Calculated properties

| Formula | Space group | Case | Method | Result |
|---|---|---|---|---|
| La₂YLuO₆ | Pm, #6 | -3.6% uniaxial strain along [010] | SevenNet-0 (machine-learned potential) | energy relative to the unstrained structure -0.907 meV/atom; longitudinal stress in uniaxial tension (+) or compression (−) -1.423 GPa |
| clinoenstatite (MgSiO₃) | - | +2.25% shear strain between [010] and [001] | rigid-ion Morse (force field) | energy relative to the unstrained structure 1.166 meV/atom; tangential stress 1.544 GPa |
| wurtzite ZnSe | - | +2% biaxial strain in the (0001) plane | vdW-DF-cx | energy relative to the unstrained structure 6.505 meV/atom; direction-averaged in-plane stress σip (positive for tension) 2.233 GPa |
| VNb₂TaO₈ | P2/m, #10 | -0.5% biaxial strain in the (100) plane | MACE-MPA-0 (machine-learned potential) | energy relative to the unstrained structure 0.350 meV/atom; direction-averaged in-plane stress σip (positive for tension) -0.923 GPa |